Simulation summary

* amorphous SiBCN with 8% H (modelled as Si28B24N54C8H10), reaction Si-C + HF → Si-F + H-C of one molecule with one Si-C bond, at one 1.98 Å bond picked for a low transition state, with the attacked Si bonded to 3 N and 1 C, and the leaving C to 1 B and 3 Si at angles of 97°, 102° and 136° to the bond: PBE0-D3(BJ) on r2SCAN+rVV10 geometries (remark: the glass is a bond-switching model; this glass's gap and easiest reactions may be those of defects) calculated zone-center band gap of the bare supercell before adding the molecule 3.82 eV
* Si–N bond cleavage in the silicon nitride cluster model Si(OH)$_{3}$-N(SiH$_{3}$)$_{2}$ by HF with H$_{3}$PO$_{4}$ in aqueous solution, associative mechanism, 3 additional explicit waters, preformed etchant complex at 1 mol/L: PBE0-D3(BJ)/SMD//B3LYP-D4 (remark: this method missed its lab check; ωB97M-V's Si-N barriers are far below those from measured etch rates) ΔG‡ at 25 °C (maximum rise in G from the reactants or any prior minimum) 57.2 kJ/mol, log10 k (Eyring, per bond, k in s⁻¹, 25 °C, 1 M preassociated etchant) 2.8
* gas-phase bond fission of AlOBr yielding AlO + Br: r2SCAN-D4//ωB97X-D3(BJ) (remark: not checked against measurements) bond dissociation energy at 0 K 3.70 eV
* gas-phase reaction HfI4 + cyclo[CH2SiH2CH2SiH2] → Hf(CH2SiH2CH2SiH2I)I3, second reactant: a molecular model of a carbosilane ring of two Si; surface modeled: a low-k organosilicate: ωB97M-V//ωB97X-D3(BJ) (remark: another of the model's groups binds in the highest saddle, which may lie too low) Eckart tunnelling correction κ for the highest-energy TS at 100 °C 1, Eckart tunnelling correction κ for the highest-energy TS at 200 °C 1, Eckart tunnelling correction κ for the highest-energy TS at 300 °C 1, Eckart tunnelling correction κ for the highest-energy TS at 400 °C 1
* [Mg(NH$_{2}$OH)(H$_{2}$O)$_{5}$]²⁺(aq), octahedral, singlet, ligand bound by 1 O on N, protonated at amine N; ligand, in any protonation state: hydroxylamine: B3LYP-D4/C-PCM with 12 explicit outer waters mean bond length from Mg to the ligand's O on N 2.095 Å, average Mg–OH₂ bond length 2.102 Å, total number of HBs donated to the outer solvating waters 11, count of accepted hydrogen bonds from outer-sphere water 4
* amorphous In-Ga-Zn-O (In:Ga:Zn = 5:1:6), In atom (neighbours O at 2.13, 2.14, 2.23, 2.23, 2.25 and 2.43 Å; nearest metal Zn at 3.29 Å; 3.11 Å from the defect) at interstitial H (charge 0; as H on metal; nearest metals Ga at 1.8 Å, Zn at 2.6 Å, Zn at 2.7 Å, Ga at 2.7 Å and In at 3.1 Å): LAK on r2SCAN geometries (remark: a learned potential made the glass; the isotropic part lacks core polarization; this form is never the stable one in HSE06) a$_{iso}$(¹¹⁵In) -53.8 MHz, ¹¹⁵In hyperfine coupling tensor principal component (smallest in magnitude) -51.7 MHz, ¹¹⁵In HFCC (intermediate-magnitude principal component) -52.1 MHz, largest-magnitude principal value of the ¹¹⁵In hyperfine tensor -57.6 MHz
* yttrium gold silicide YAu$_{2}$Si$_{2}$ (I4/mmm), r2SCAN-optimized geometry: LAK + Boltzmann transport with a constant mean free path (remark: the same calculation in r2SCAN missed its lab check) ordinary low-field Hall coefficient R$_{H}$ for B ∥ a at 295 K (negative for electrons) 4.33 ×10⁻¹⁰ m³/C, 295 K low-field ordinary Hall coefficient (B along c, electrons negative, holes positive) 2.53 ×10⁻¹⁰ m³/C, orientation-averaged normal Hall coefficient at 295 K (low field, negative for n-type conduction) 3.73 ×10⁻¹⁰ m³/C
* adsorbate-free Co (0001) facet, surface Co atom (bonded to 9 Co, and to Mo of the adsorbate; 0.2 Å below the adsorbate-free surface's top heavy atom) beside the adsorbed product of the step MoF6 → MoF5* + F*, 1.19 nm⁻² coverage: RPBE ΔSCF on r2SCAN+rVV10 geometries (remark: its lab check passed, but had no case like this; its calibration, in a metal, may not carry over; the product may have lower forms; about the mean of a spin-split line) Co 2p3/2 XPS peak position on a Fermi-referenced binding-energy scale calibrated with one measured line 778.17 eV